Computed values

Calculations on a neutral Sc vacancy (site 3 of 3) in YSc3InN5 (space group Cm) (calculated in a cell of 30 atoms) with LAK (remark: doubtful: the moment doesn't fit the electron count, so bands are partly filled on this k-mesh) yield a total spin magnetic moment of the cell of 2.308 Bohr magnetons and a max. atomic spin moment m_s of 0.297 Bohr magnetons.
Calculations on a W dopant on a Mn site in Ba3Mn2O8 (space group R-3m) (substitution level 1/4) with DFT-PBEsol yield a total spin magnetic moment of the cell of 7 Bohr magnetons and a max. atomic spin moment m_s of 1.989 Bohr magnetons.
With DFT-PBEsol, we obtain for Ti substituting for V in CoV2O6 (space group C2/m) (1 in 6) (remark: doubtful) a total spin magnetic moment of the cell of 10 Bohr magnetons and a max. atomic spin moment m_s of 2.474 Bohr magnetons.
With DFT-PBEsol, we obtain for a neutral In vacancy (site 2 of 2) in ScIn2AlO6 (space group R3) (40-atom cell) a total spin magnetic moment of the cell of 2.999 Bohr magnetons and a max. atomic spin moment m_s of 0.360 Bohr magnetons.